a (110)-oriented Tl2Pt2O7 pyrochlore surface was studied in DFT (r2SCAN), where its ionization energy equals 5.96 eV.
The (02-3) surface of La8YSc7O24 (space group P-1) was studied in DFT (r2SCAN), where its ionization energy equals 5.91 eV.